DFT results

crystal	space group	system	method	remark	result	measured
TaV2N3	P-6m2	-	DFT-LDA	doubtful	mean density of states in a window of roughly ±0.2 eV centred on EF 0.133 states/eV per atom	-
Ti2HfC2N	I4mm	at the lattice parameters of Ti2VC2N	DFT-LDA	-	mean density of states in a window of roughly ±0.2 eV centred on EF 0.241 states/eV per atom	-
VCd3	I4/mmm	at the lattice parameters of VAl3	WC	-	mean density of states in a window of roughly ±0.2 eV centred on EF 0.857 states/eV per atom; mean Fermi speed 2.834 10⁵ m/s; DOS spin polarization near EF 4.97 %; maximum local spin moment 1.810 μB	-
TiWRuC	P-6m2	at the lattice parameters of HfWRuC	r2SCAN meta-GGA	-	mean density of states in a window of roughly ±0.2 eV centred on EF 0.552 states/eV per atom	-
BiGaN2	P-4m2	-	rSCAN	-	mean density of states in a window of roughly ±0.2 eV centred on EF 0.162 states/eV per atom; mean Fermi speed 3.683 10⁵ m/s	-
TiTaC	P3m1	-	GGA-PBE	-	mean density of states in a window of roughly ±0.2 eV centred on EF 0.987 states/eV per atom; mean Fermi speed 2.634 10⁵ m/s	-
TaNbC2	P4/mmm	-	optB88-vdW	-	mean density of states in a window of roughly ±0.2 eV centred on EF 0.344 states/eV per atom; mean Fermi speed 8.392 10⁵ m/s	-
SnGe	F-43m	-	revPBE	-	mean density of states in a window of roughly ±0.2 eV centred on EF 0.027 states/eV per atom	-
LuC2	I4/mmm	at the lattice parameters of YC2	GGA-PBEsol	-	mean density of states in a window of roughly ±0.2 eV centred on EF 0.250 states/eV per atom; mean Fermi speed 9.612 10⁵ m/s; direction-averaged Drude plasma frequency 7.066 eV; ab-plane unscreened plasma frequency 6.633 eV; ħω_p,c 7.861 eV; orientation-averaged ρλ product 10.14 10⁻¹⁶ Ω m²	-
IrSi	Pnma	at the lattice parameters of NiSi	r2SCAN meta-GGA	-	mean density of states in a window of roughly ±0.2 eV centred on EF 0.454 states/eV per atom	-
tetragonal TiH2	-	-	GGA-PBEsol	-	mean density of states in a window of roughly ±0.2 eV centred on EF 0.379 states/eV per atom; mean Fermi speed 2.498 10⁵ m/s; direction-averaged Drude plasma frequency 3.182 eV; ab-plane unscreened plasma frequency 3.102 eV; ħω_p,c 3.336 eV; orientation-averaged ρλ product 14.96 10⁻¹⁶ Ω m²	-
AgAl	P3m1	-	GGA-PBE	doubtful	mean density of states in a window of roughly ±0.2 eV centred on EF 0.302 states/eV per atom; mean Fermi speed 7.541 10⁵ m/s	-
bcc Na	-	-	DFT-LDA	-	mean density of states in a window of roughly ±0.2 eV centred on EF 0.436 states/eV per atom; mean Fermi speed 10.87 10⁵ m/s; Voigt–Reuss–Hill shear modulus 3.13 GPa; E_Hill 8.44 GPa; c11 10.29 GPa; c12 8.70 GPa	shear modulus = 2.53 GPa, Young's modulus = 6.8 GPa (bcc, 298 K), C11 = 7.39 GPa (bcc, single crystal), C12 = 6.47 GPa (bcc, single crystal, 299 K)
β-brass (CuZn)	-	(111) plane strained biaxially by +2%, remaining dimensions unchanged	GGA-PBEsol	-	mean density of states in a window of roughly ±0.2 eV centred on EF 0.249 states/eV per atom; mean Fermi speed 12.83 10⁵ m/s; direction-averaged Drude plasma frequency 9.654 eV; ab-plane unscreened plasma frequency 9.644 eV; ħω_p,c 9.674 eV; orientation-averaged ρλ product 7.141 10⁻¹⁶ Ω m²	-
L10 TiAl	-	ε_biax = +1.5% in the (001) plane	revPBE	-	mean density of states in a window of roughly ±0.2 eV centred on EF 0.931 states/eV per atom; mean Fermi speed 3.632 10⁵ m/s; E_strain 4.140 meV atom⁻¹; mean in-plane stress (negative in compression) 2.480 GPa	-
fluorite-type PtSn2	-	-	GGA-PBEsol	-	mean density of states in a window of roughly ±0.2 eV centred on EF 0.347 states/eV per atom; mean Fermi speed 8.803 10⁵ m/s; direction-averaged Drude plasma frequency 5.859 eV; orientation-averaged ρλ product 13.97 10⁻¹⁶ Ω m²	-
CaF2-type NiSi2	-	under 8 GPa pressure	GGA-PBE	-	mean density of states in a window of roughly ±0.2 eV centred on EF 0.289 states/eV per atom; mean Fermi speed 6.514 10⁵ m/s	-
YAu	Pm-3m	on the lattice of YRh	GGA-PBE	-	mean density of states in a window of roughly ±0.2 eV centred on EF 0.611 states/eV per atom; mean Fermi speed 6.255 10⁵ m/s	-
HfWN2	P-6m2	-	r2SCAN meta-GGA	-	mean density of states in a window of roughly ±0.2 eV centred on EF 0.113 states/eV per atom; Voigt–Reuss–Hill shear modulus 209.0 GPa; E_Hill 513.4 GPa; c11 604.8 GPa; c12 183.1 GPa; c13 156.0 GPa	-
VWSi4	Cmmm	-	GGA-PBE	-	mean density of states in a window of roughly ±0.2 eV centred on EF 0.320 states/eV per atom	-
fluorite-type CoSi2	Fm-3m	-	LDA (VWN)	-	mean density of states in a window of roughly ±0.2 eV centred on EF 0.339 states/eV per atom; mean Fermi speed 7.546 10⁵ m/s	-
L12 ScPd3	Pm-3m	-	LDA+SOC	-	mean density of states in a window of roughly ±0.2 eV centred on EF 0.635 states/eV per atom; mean Fermi speed 3.735 10⁵ m/s	-
ScAg2	I4/mmm	-	GGA-PBEsol	-	mean density of states in a window of roughly ±0.2 eV centred on EF 0.401 states/eV per atom; mean Fermi speed 5.088 10⁵ m/s; Voigt–Reuss–Hill shear modulus 40.45 GPa; E_Hill 107.5 GPa; c11 124.5 GPa; c12 105.2 GPa	-
L21 MgNi2Sn	-	-	DFT-LDA	-	mean density of states in a window of roughly ±0.2 eV centred on EF 0.466 states/eV per atom; mean Fermi speed 6.837 10⁵ m/s; Voigt–Reuss–Hill shear modulus 56.97 GPa; E_Hill 150.9 GPa; c11 179.0 GPa; c12 125.3 GPa	-